1. CrOCl, sheet: PBEsol CBM depth below vacuum 4.9 eV